Computed values

## Pt5ScSi (space group P4/mmm), neutral platinum antisite on the silicon site (Pt_{Si}), 28-atom cell, from the pure elements
DFT (PBEsol) results
formation energy: 4.30 eV

## FeLa2O6Zn (space group R-3)
hybrid DFT (HSE06) results
largest spin moment on one atom: 3.707 μB

## In4Ga4PSb7 (space group Pm)
hybrid DFT (HSE06) results
calculated widest gap near the Fermi level: 0.370 eV
calculated gap between filled and empty levels: 0.370 eV

## Ag4Ga5Zn2 (space group C2/m)
DFT (r2SCAN) results
density of states within about 0.4 eV of the Fermi level: 0.297 states/eV per atom

## Ba2GaPt (space group R3m), (11-20) face, 6.7 Å film
rev-vdW-DF2 results
density of states within about 0.2 eV of the Fermi level: 1.084 states/eV per atom

## FeNi6Pd2 (space group C2/m)
DFT (r2SCAN) results
shortest distance between two atoms: 2.434 Å

## Se3Ta2Te (space group P-6m2), arsenic substituting for selenium (As_{Se}) (site 3 of 3), 1 in 18
PET-MAD-S 1.6 (machine-learned potential) results
remark: doubtful: it includes the strain energy of another functional's geometry
substitution energy: 1.54 eV

## Sr4Pt2Cu6PbAs7 (space group C2), close pair
HSE12s results
density of states within about 0.4 eV of the Fermi level: 0.322 states/eV per atom

## BaMg2S2Te (space group Immm)
DFT (PBEsol) results
volume: 25.6 Å³/atom

## Ge2Ir2LaMg (space group P-3m1), (10-10) face, 15.0 Å film
rMS-RPBEl results
work function: 4.43 eV

## FHK2 (space group R-3m), neutral copper at an interstitial site (Cu_{i}), 52-atom cell
DFT (r2SCAN) results
largest shift of a host atom: 1.122 Å

## Ba2ScO4 (space group I4/mmm), (001) surface, 13.2 Å film
MACE-MPA-0 (machine-learned potential) results
surface energy: 0.37 J/m2

## CdHg6SeTe2S4 (space group Cm)
hybrid DFT (HSE06) results
formation energy: -0.31 eV/atom

## CMo3N3Ta (space group P3m1), silicon substituting for carbon (Si_{C}), 1 in 4
DFT (r2SCAN) results
remark: doubtful: the average over energy may be far from the value at the Fermi level itself, and can even change the other way
density of states within about 0.4 eV of the Fermi level: 0.316 states/eV per atom

## Cd2HgTe3 (space group Pmn21), (100) face, 9.2 Å film
mBEEF results
electron affinity: 4.21 eV

## fluorite ceric oxide, germanium substituting for oxygen (Ge_{O}), 3.12% Ge
DFT (PBEsol) results
calculated widest gap near the Fermi level: 1.806 eV
calculated gap between filled and empty levels: 0.000 eV
measured: undoped CeO2 (cubic, Fm-3m): band gap 3.2 eV

## fluorite calcium difluoride, niobium substituting for calcium (Nb_{Ca}), 5% Nb
hybrid DFT (HSE06) results
remark: doubtful: a missing or small moment may come from starting with too little spin, or none
net spin moment of the cell: 1 μB
largest spin moment on one atom: 0.666 μB

## NbRh3 (space group Pm-3m), (111) face, 6.7 Å film
DFT (PBEsol) results
density of states within about 0.2 eV of the Fermi level: 1.034 states/eV per atom

## Ag2Cu3Pd4 (space group C2/m)
DFT (r2SCAN) results
density of states within about 0.4 eV of the Fermi level: 0.478 states/eV per atom

## Al8NiSc2 (space group P4/mmm), lutetium substituting for scandium (Lu_{Sc}), 1 in 8
PET-OMat-S (machine-learned potential) results
substitution energy: 0.30 eV

## CCo2FeSc (space group P4/mmm)
DFT (PBEsol) results
density of states within about 0.4 eV of the Fermi level: 0.671 states/eV per atom
spin polarisation near the Fermi level: -24.66 %
largest spin moment on one atom: 0.472 μB

## TiMo2Al8 (space group Cm), Mg substituting for Ti, 1 in 5
TM results
density of states within about 0.4 eV of the Fermi level: 0.410 states/eV per atom

## V2ZnN (space group R-3m), (11-20) surface, 8.6 Å film
DFT-LDA results
remark: doubtful: it includes the strain energy of another functional's geometry
surface energy: 2.66 J/m2

## Cu3Ni3Sn2 (space group Pmmm), neutral tin antisite on the nickel site (Sn_{Ni}) (next to 4 Cu, 4 Ni and 4 Sn), 32-atom cell, from the pure elements
DFT (PBEsol) results
formation energy: 1.35 eV